| Formula | Symmetry | Case | Functional | Result |
|---|---|---|---|---|
| Zr2WVC4 | R3m | - | r²SCAN | cell volume per atom 11.3 Å^3/atom |
| LaPt5Sb | P-1 | neutral La vacancy (20-fold site), 42-atom cell | optPBE-vdW | electronic density of states near the Fermi level (within about 0.4 eV) 0.641 states/eV per atom |